According to DFT-LDA, O substituting for N (next to 1 Al and 3 Ga) in Ga3AlN2P2 (space group P3m1) (1 in 8) (remark: doubtful: it includes the strain energy of another functional's geometry) has a substitution energy E_sub of -1.80 eV.
According to AM05, Pb substituting for Si in HfCu2Si2 (space group I4/mmm) (1 in 10) (remark: doubtful: it includes the strain energy of another functional's geometry) has a substitution energy E_sub of 3.18 eV.
According to HSE06 hybrid DFT, Sr substituting for Ca in Ba2CaMg3 (space group P4/mmm) (1 in 4) has a substitution energy E_sub of 0.02 eV.
According to rVV10, a Pd-on-S substitution (Pd_S) (3-fold site) in Sb2AsS2 (space group No. 12) (substitution level 1/12) has a substitution energy E_sub of 1.00 eV.
According to r2SCAN meta-GGA, a Sc-on-Ca substitution (Sc_Ca) in CaPdF4 (space group No. 140) (substitution level 1/4) has a substitution energy E_sub of -0.45 eV.
According to r2SCAN meta-GGA, a Ta-on-Sc substitution (Ta_Sc) (site 2 of 2) in Sc3ZrPd12 (space group No. 123) (substitution level 1/6) has a substitution energy E_sub of 1.13 eV.
According to DFT-LDA, Pb substituting for Ag in CaYAgCu (space group F-43m) (1 in 8) (remark: doubtful: it includes the strain energy of another functional's geometry) has a substitution energy E_sub of -0.70 eV.
According to DFT-LDA, Nb substituting for Hf (site 2 of 4) in Hf4S5Se3 (space group P3m1) (1 in 12) (remark: doubtful: it includes the strain energy of another functional's geometry) has a substitution energy E_sub of 1.95 eV.
According to r2SCAN meta-GGA, a N-on-S substitution (N_S) (3-fold site) in TlCuHfS3 (space group No. 63) (substitution level 1/18) (remark: doubtful) has a substitution energy E_sub of 2.08 eV.
According to HSE06 hybrid DFT, Cu substituting for Hf in AlB2-type HfB2 (space group P6/mmm) (1 in 8) (remark: doubtful: it includes the strain energy of another functional's geometry) has a substitution energy E_sub of 5.31 eV.
At the r2SCAN meta-GGA level, a N-on-C substitution (N_C) (site 4 of 4) in Ta7VC8 (space group No. 2) (substitution level 1/16) shows a substitution energy E_sub of -1.10 eV.
At the DFT (PBEsol) level, O substituting for N in eta-Ti3N2 (space group R-3m) (1 in 14) shows a substitution energy E_sub of -1.34 eV.
According to r2SCAN meta-GGA, a Zr-on-Pt substitution (Zr_Pt) (next to 3 Pt and 3 Te) in mitrofanovite Pt3Te4 (substitution level 1/12) has a substitution energy E_sub of -1.06 eV.
According to PET-OMat-S (machine-learned potential), Cu substituting for Co in CoAg2Al2 (space group R3m) (1 in 7) has a substitution energy E_sub of -0.39 eV.
According to r2SCAN+rVV10, an I-on-Te substitution (I_Te) in ordered CdSe0.5Te0.5 (space group No. 156) (substitution level 1/9) (remark: doubtful) has a substitution energy E_sub of 0.45 eV.
At the r2SCAN+SOC level, an As-on-Te substitution (As_Te) in 1T-HfTe2 (space group No. 164) (substitution level 1/18) (remark: doubtful: it includes the strain energy of another functional's geometry) shows a substitution energy E_sub of 0.68 eV.
At the PET-OMAD-S (machine-learned potential) level, Zn substituting for Mo in Mo3Ir (space group Pm-3n) (1 in 24) shows a substitution energy E_sub of 0.45 eV.
According to r2SCAN meta-GGA, an Ag-on-Sn substitution (Ag_Sn) in chalcopyrite CdSnP2 (substitution level 1/8) (remark: doubtful) has a substitution energy E_sub of 2.66 eV.
At the DFT (PBEsol) level, a Ca-on-Mg substitution (Ca_Mg) in Rb2MgMnF6 (space group No. 123) (substitution level 1/4) (remark: not the ground state) shows a substitution energy E_sub of -0.96 eV.
According to PET-MAD-S 1.6+D3(BJ) (machine-learned potential), a Cd-on-Al substitution (Cd_Al) in AlBNP (space group No. 160) (substitution level 1/13) has a substitution energy E_sub of 2.88 eV.
At the PET-OMat-S (machine-learned potential) level, a Rh-on-Al substitution (Rh_Al) (6-fold site) in delta-Pd2Al3 (space group No. 164) (substitution level 1/27) shows a substitution energy E_sub of 1.95 eV.
At the DFT (PBEsol) level, Cd substituting for In in InGaAl2O6 (space group R-3) (1 in 4) shows a substitution energy E_sub of 2.94 eV.
At the DFT-LDA level, a substitutional Hg impurity at the Sc site in O4Sc2Sr (space group Fd-3m) (1 in 8) (remark: doubtful: it includes the strain energy of another functional's geometry) shows a substitution energy E_sub of 9.54 eV.
At the PET-OMat-S (machine-learned potential) level, a Cd-on-Lu substitution (Cd_Lu) in LuCuPbSe3 (space group No. 63) (substitution level 1/6) shows a substitution energy E_sub of 3.81 eV.
At the DFT-LDA level, a Cl-on-I substitution (Cl_I) in LaFBrI (space group No. 160) (substitution level 1/7) (remark: doubtful: it includes the strain energy of another functional's geometry) shows a substitution energy E_sub of -0.84 eV.
At the SevenNet-l3i5+D3(BJ) (machine-learned potential) level, a P-on-Sn substitution (P_Sn) in ZnSnSb2 (space group No. 122) (substitution level 1/8) shows a substitution energy E_sub of 0.60 eV.
At the DFT-LDA level, a Ga-on-Si substitution (Ga_Si) in Cs2SiF6 (space group No. 225) (substitution level 1/4) (remark: doubtful: it includes the strain energy of another functional's geometry) shows a substitution energy E_sub of 7.21 eV.
According to r2SCAN+rVV10+SOC, Mo substituting for Si in Ta2Si (space group I4/mcm) (1 in 8) has a substitution energy E_sub of 3.32 eV.
According to HSE06 hybrid DFT, a Sn-on-Ga substitution (Sn_Ga) in Zr3Ru4Ga (space group No. 166) (substitution level 1/4) has a substitution energy E_sub of -0.08 eV.
At the OFR2 level, a Ni-on-Ru substitution (Ni_Ru) in RuCuAl3 (space group No. 107) (substitution level 1/5) (remark: doubtful: it includes the strain energy of another functional's geometry) shows a substitution energy E_sub of 0.90 eV.
According to vdW-DF3-opt1, a Pd-on-Cu substitution (Pd_Cu) (site 1 of 2) in Cu3PSe4 (space group No. 31) (substitution level 1/12) (remark: doubtful: it includes the strain energy of another functional's geometry) has a substitution energy E_sub of 0.48 eV.
According to DFT (PBEsol), an Au-on-Ag substitution (Au_Ag) (next to 10 Ag and 2 Ni) in NiAg8 (space group No. 139) (substitution level 1/24) has a substitution energy E_sub of -0.24 eV.